| formula | symmetry | method | result | experimental value |
|---|---|---|---|---|
| CeNH | P4/nmm | r²SCAN | computed least direct gap 1.32 eV | - |
| BeB4O4N2 | C222 | HSE | computed least direct gap 7.10 eV | - |
| CoAsO4 | I-4 | r²SCAN+U | computed least direct gap 1.93 eV | - |
| BaSrI3 | Cmc21 | HSE | computed least direct gap 0.94 eV | - |
| TlYBr4 | P2/c | HSE | computed least direct gap 4.59 eV | - |
| KNaPtH4 | Pmmm | HSE | computed least direct gap 1.59 eV; density 4.01 g/cm³ | - |
| Mg(N3)2 | I41/amd | HSE | computed least direct gap 5.74 eV | - |
| Be2As2O7 | Imm2 | HSE | computed least direct gap 3.65 eV | - |
| TlAuS2 | P4/mbm | HSE | computed least direct gap 1.11 eV | - |
| Tl2AgCuTe2 | Pmn21 | HSE | computed least direct gap 1.01 eV | - |
| KSiBO4 | P31c | HSE | computed least direct gap 7.27 eV; density 2.88 g/cm³; energy above competing phases 32 meV/atom | - |
| VSbO4 | P-421m | HSE | computed least direct gap 2.23 eV | - |
| NaMn2HO2 | Cc | HSE | computed least direct gap 3.41 eV | - |
| CsZn4AsP2 | P4/mmm | HSE | computed least direct gap 0.94 eV | - |
| Cs2CdCl4 | P21/m | GGA-PBE | computed least direct gap 4.05 eV | - |
| Ca2BrCl3 | P21/m | r²SCAN+rVV10 | computed least direct gap 4.93 eV | - |
| Li2TiSiO5 | P4/nmm | HSE | computed least direct gap 5.65 eV; density 3.10 g/cm³; energy above competing phases -12 meV/atom | - |
| Li2Se | P4/nmm | HSEsol | computed least direct gap 3.93 eV; density 3.12 g/cm³; energy above competing phases 68 meV/atom | Li2Se (fluorite, Fm-3m): density = 2.83 g/cm³ (X-ray) |
| CrV4O6 | C2/m | r²SCAN+U | computed least direct gap 0.80 eV | - |
| CsVSe2 | P-1 | r²SCAN | computed least direct gap 0.55 eV | - |
| Fe3O3(OH)2 | P21/m | r²SCAN+U | computed least direct gap 1.00 eV | - |
| BeSiO3 | Aem2 | HSE | computed least direct gap 7.73 eV; density 2.67 g/cm³; energy above competing phases 23 meV/atom | - |
| Rb2BaCdBi2 | Pmc21 | HSE | computed least direct gap 0.21 eV | - |
| BeMnF4 | I41/amd | r²SCAN | computed least direct gap 4.76 eV | - |
| Cs2ThU3O12 | Fmmm | r²SCAN | computed least direct gap 1.95 eV | - |
| ullmannite-type IrSbSe | - | r²SCAN | computed least direct gap 1.67 eV | - |
| MnAlSb2O6 | P-1 | r²SCAN+rVV10 | computed least direct gap 1.11 eV | - |
| LiLu2NbO6 | P21/c | HSE | computed least direct gap 5.23 eV | - |
| Ba3Nb2O8 | Cm | r²SCAN+rVV10 | computed least direct gap 5.35 eV | - |
| FrAlHBr3 | P21/c | HSE06+D3 | computed least direct gap 6.35 eV; computed band gap with spin-orbit coupling 6.21 eV; density 4.30 g/cm³; energy above competing phases 14 meV/atom | - |
| LaB3O6 | R3 | HSE | computed least direct gap 7.31 eV | - |
| BeCo(SeO3)2 | C2 | r²SCAN+U | computed least direct gap 3.32 eV | - |